Calculated properties

formula & case & functional & remark & ε(0/-1) − E$_{VBM}$, Si [eV] \\
\hline
P_Si near the SiO$_2$/Si(001) interface & 2.7 Å into the Si from interface 1 & r²SCAN & one site in one model; one charge is only metastable; includes a wider rearrangement of the stack; the same calculation in HSE06 missed its lab check & 0.98 \\